Simulation summary

NiPd on amorphous HfO2 by r2SCAN with HSE06 band edges (remark: a learned potential made the glass; doubtful) => barrier height ΦBp 3.246 eV